DFT results

Task: estimate the LDA result for Cs2AsF5 (I4mm).
Answer: static k value 6.2